DFT results

| crystal | symmetry | method | resistivity times mean free path along worst axis [×10⁻¹⁶ Ω m²] |
|---|---|---|---|
| Sr2Ni3RhSb4 | P-4m2 | r2SCAN | 47.9 |
| Y8CTe3S3 | R-3m | r2SCAN+rVV10 | 99.7 |
| Ca2ZnIn3 | Cm | r2SCAN | 27.1 |
| Y5ScPd6 | Immm | r2SCAN | 11.8 |